DFT results

r2SCAN+rVV10 predicts that NaNp2Te6Tl3 [C2/m] has an EFG tensor eigenvalue V_zz for Na of -0.183 ×10²¹ V/m², a sodium electric field gradient (EFG) asymmetry parameter of 0.61, an abs(C_Q) for Na of 0.461 MHz and a highest-frequency Na NQR line of 0.244 MHz.

r2SCAN gives As2BaCu [Cmcm] an ε_2^inter(3 eV) of 9.8 and an ε_2^inter(5 eV) of 7.7.

r2SCAN+U predicts that Ba4FeO9Rh2 [P321] has a ∂E_g/∂p of 1.7 meV/GPa, a calculated bandgap volume deformation potential α_V of -0.19 eV, a calculated direct-gap volume deformation potential a_V of -0.17 eV, a slope of ln(magnetic moment) vs. ln(volume) of 0.02 and a modulus of hydrostatic compression of 111 GPa.

r2SCAN predicts that CaO10P2Zn2 [Pbcn] has a V/N of 14 Å³/atom.